7 at.% F-doped silica glass (SiOF) modeled as Si36F8O68, reaction Si-O + HF → Si-F + H-O of one molecule with one Si-O bond, one representative site, d(Si–O) = 1.62 Å, ∠Si–O–Si = 150°, attacked Si bound to 4 O, leaving O to 2 Si | PBE0-D3(BJ) on r2SCAN+rVV10 geometries (remark: barely checked against measurements; the glass is a bond-switching model; probably about 0.2 eV too low, to judge by coupled cluster on molecules) | ETS (vs. free gas + empty glass): 1.14 eV | reaction barrier measured from the molecule's most stable state beside the bond: 1.34 eV
OH-terminated amorphous HfO2 (6.7 OH nm⁻²), reaction [C5H7O2]* + HfI4 → I* + [C5H7O2]HfI3* at a full inhibitor layer of acetylacetone (enol) (bound by Hacac + OH* → C5H7O2* + H2O; 3.3 per nm²), less one molecule per cell,, simulation cell cross-section 1.19 nm² | ωB97M-V//r2SCAN+rVV10 (remark: not checked against measurements; from a constrained structure, not a true saddle; one patch of a glass that a learned potential made; the constraint may raise the top) | energy of the transition state with respect to the separated reactants: 0.48 eV | activation energy from the adsorbed state: 2.36 eV
amorphous Si3N4, surface groups: 4.3 NH2/nm² + 4.3 NH/nm², reaction Ru(tmm)(CO)3 → Ru(tmm)(CO)2* + CO (Ru(tmm)(CO)3 = tricarbonyl(trimethylenemethane)ruthenium) at a full inhibitor layer of HCOOH (bound by HCOOH + NH2* → CHO2* + NH3; 4.3 per nm²), simulation cell cross-section 1.16 nm² | rev-vdW-DF2//r2SCAN+rVV10 (remark: not checked against measurements; an unconfirmed saddle; its edge-sharing tetrahedra may be unusually reactive; one patch of a glass that a learned potential made; the slab has a lower form) | energy of the transition state with respect to the separated reactants: 1.21 eV | activation energy from the adsorbed state: 1.75 eV | shift of the transition-state energy by the inhibitor, inhibited less uninhibited surface, each at its best site: 0.23 eV
OH-terminated amorphous SiO2 (4.1 OH nm⁻²), reaction O-[C8H11O2Si]* + MoO2Cl2 → O-MoOCl2(O[C8H11O2Si])* at a full inhibitor layer of trimethoxy(phenyl)silane (bound by SiPh(OMe)3 + H* → SiC8H11O2* + CH4O; 2.1 per nm²), simulation cell cross-section 1.45 nm² | r2SCAN+rVV10 (remark: not checked against measurements; one patch of a glass that a learned potential made; the slab has a lower form) | energy of the transition state with respect to the separated reactants: 0.64 eV | activation energy from the adsorbed state: 1.37 eV | ΔEr for forming the adsorbed products from the non-interacting reactants: -0.70 eV
OH-terminated amorphous Al2O3 (7.2 OH nm⁻²), reaction [C6H6N]* + WCl5 → Cl* + [C6H6N]WCl4 at a full inhibitor layer of aniline (bound by aniline + OH* → C6H6N* + H2O; 4.5 per nm²), less one molecule per cell,, simulation cell cross-section 1.11 nm² | rev-vdW-DF2//r2SCAN+rVV10 (remark: not checked against measurements; one patch of a glass that a learned potential made; the slab has a lower form) | energy of the transition state with respect to the separated reactants: 0.04 eV | activation energy from the adsorbed state: 0.60 eV | overall reaction energy, separated reactants to separated products: -0.48 eV
W(110) (clean surface), reaction SiH(NMe2)3 → Si(NMe2)3* + H* (SiH(NMe2)3 = tris(dimethylamino)silane) at a full inhibitor layer of (dimethylamino)trimethylsilane (bound by SiMe3(NMe2) → SiC5H14N* + ½ H2; 2.0 per nm²), less one molecule per cell,, simulation cell cross-section 1.48 nm² | rev-vdW-DF2//r2SCAN+rVV10 (remark: not checked against measurements; from a constrained structure, not a true saddle) | energy of the transition state with respect to the separated reactants: -2.32 eV
Ru(0001) (clean surface), reaction [I]* + Ru(EtCp)2 → EtCp* + [I]Ru(EtCp) (Ru(EtCp)2 = bis(ethylcyclopentadienyl)ruthenium) at a full inhibitor layer of iodoethane (bound by EtI → C2H4* + I* + ½ H2; 2.5 per nm²), simulation cell cross-section 1.57 nm² | rev-vdW-DF2//r2SCAN+rVV10 (remark: not checked against measurements; from a constrained structure, not a true saddle) | energy of the transition state with respect to the separated reactants: 2.32 eV | activation energy from the adsorbed state: 3.12 eV
a-SiCN:H (21 at.% H, Si46N32C26H28), reaction Si-C + H2O → Si-OH + H-C of one molecule with one Si-C bond, typical-bond average, N = 3 | rev-vdW-DF2 on r2SCAN+rVV10 geometries (remark: barely checked against measurements; the glass is a bond-switching model; this glass's gap and easiest reactions may be those of defects; probably about 0.2 eV too low, to judge by coupled cluster on molecules; many such bonds gave no path) | ETS (vs. free gas + empty glass): 1.70 eV
hydroxylated ZrO2(-111) in the monoclinic phase, with 4.5 bridging OH/nm², reaction O-H* + Ru(tmm)(CO)3 → O-Ru(CO)3(tmm·H)* (Ru(tmm)(CO)3 = tricarbonyl(trimethylenemethane)ruthenium) at a full inhibitor layer of 3-hexyne (bound by hexyne + H* → C6H11*; 3.0 per nm²), less one molecule per cell,, simulation cell cross-section 1.33 nm² | HSE06-D3(BJ)//r2SCAN+rVV10 (remark: not checked against measurements; the reference layer relaxed to a lower form) | energy of the transition state with respect to the separated reactants: 0.86 eV | activation energy from the adsorbed state: 1.43 eV | shift of the transition-state energy by the inhibitor, inhibited less uninhibited surface, each at its best site: 0.67 eV | ΔEr for forming the adsorbed products from the non-interacting reactants: -0.23 eV
Cu(111) (clean surface), reaction Ru(dmbd)(CO)3 → Ru(CO)3* + dmbd* (Ru(dmbd)(CO)3 = tricarbonyl(2,3-dimethylbutadiene)ruthenium) at a full inhibitor layer of butylphosphonic acid (bound by BuPO3H2 → PC4H10O3* + ½ H2; 5.4 per nm²), less one molecule per cell,, simulation cell cross-section 1.48 nm² | rev-vdW-DF2//r2SCAN+rVV10 (remark: not checked against measurements; a surface atom is drawn up, over an unknown barrier; from a constrained structure, not a true saddle; the inhibitors move aside, over an unknown barrier; the reference layer relaxed to a lower form) | energy of the transition state with respect to the separated reactants: 3.26 eV | activation energy from the adsorbed state: 3.63 eV
borophosphosilicate glass with a 3:2:14 molar ratio of boron to phosphorus to silicon (model composition Si28B6P4O75), reaction B-O + H2 → B-H + H-O of one molecule with one B-O bond, typical-bond average, N = 3 | r2SCAN on r2SCAN+rVV10 geometries (remark: barely checked against measurements; the glass is a bond-switching model; probably about 0.2 eV too low, to judge by coupled cluster on molecules; at some sites the attacked bond doesn't fully break) | ETS (vs. free gas + empty glass): 2.22 eV | reaction barrier measured from the molecule's most stable state beside the bond: 2.23 eV
TiN(100) (clean surface), reaction HfCl4 → HfCl3* + Cl* at a full inhibitor layer of butanal (bound by butanal → C4H7O* + ½ H2; 5.6 per nm²), less one molecule per cell,, simulation cell cross-section 1.78 nm² | r2SCAN+rVV10 (remark: not checked against measurements; from a constrained structure, not a true saddle; other bonds change too) | energy of the transition state with respect to the separated reactants: -0.69 eV | shift of the transition-state energy by the inhibitor, inhibited less uninhibited surface, each at its best site: 1.36 eV
amorphous As2Se3, reaction As-Se + H2O → As-OH + H-Se of one molecule with one As-Se bond, at one 2.4 Å bond picked as typical, with the attacked As bonded to 3 Se, and the leaving Se to 1 Se and 1 As at an angle of 97° to the bond | rev-vdW-DF2 on r2SCAN+rVV10 geometries (remark: barely checked against measurements; a learned potential made the glass; probably about 0.2 eV too low, to judge by coupled cluster on molecules) | ETS (vs. free gas + empty glass): 1.24 eV | reaction barrier measured from the molecule's most stable state beside the bond: 1.72 eV
Mo(110) (clean surface), reaction [C3H5O]* + MoCl5 → Cl* + [C3H5O]MoCl4* at a full inhibitor layer of acetone (bound by acetone → C3H5O* + ½ H2; 4.6 per nm²), simulation cell cross-section 1.54 nm² | r2SCAN+rVV10 (remark: not checked against measurements; the top may be a constrained point on the way into the layer) | energy of the transition state with respect to the separated reactants: -1.64 eV